| Compound | Symmetry | Case | Theory | Remark | Calculated largest energy gap near the Fermi level [eV] | Calculated energy of the lowest unoccupied state relative to the highest occupied state [eV] | observed |
|---|---|---|---|---|---|---|---|
| Mg2Br3I | P3m1 | S substituting for I, 25% S | DFT-r2SCAN | doubtful: the moment doesn't fit the electron count, so bands are partly filled on this k-mesh | 3.868 | 0.000 | - |
| trigonal Sr₂CaO₃ | P-3m1 | oxygen-site hydrogen (H(O)) (next to 3 Ca and 3 Sr), biaxial ε∥ = -2.4% in (0001) ({111} in cubic indices), 1/12 substitution | DFT-PBE | - | 3.177 | 0.000 | - |
| zinc blende SiGe | F-43m | silicon-site gallium (Ga(Si)), doped with 6.25% gallium | rSCAN | - | 0.703 | 0.000 | Si0.5Ge0.5 (alloy, amorphous): optical gap 1.45 eV (film, hydrogenated a-Si,Ge:H, about 50 at.% Ge, glow discharge, Tauc plot) |
| TlPF6 | R-3m | - | DFT-PBEsol | - | 5.919 | 5.919 | - |
| MgBe4SSe4 | Imm2 | P substituting for S, 1 in 5 | r²SCAN+D3(BJ) | - | 2.294 | 0.655 | - |
| PbCdBr4 | P2/m | neutral Pb vacancy, 24-atom cell | rev-vdW-DF2 | doubtful: the moment doesn't fit the electron count, so bands are partly filled on this k-mesh | 2.550 | 0.000 | - |
| trigonal AlGaN₂ | P3m1 | - | RPBE | - | 2.973 | 2.973 | - |
| trigonal Zn₆S₄SeTe | P3m1 | - | HSE06@PBE | - | 1.152 | 1.152 | - |